Calculated properties

gaseous Ni(CNMe)⁺, doublet, cation of: (methyl isocyanide)nickel
functional: ωB97X-D3(BJ)
nickel–carbon distance (centre to ligand): 1.910 angstrom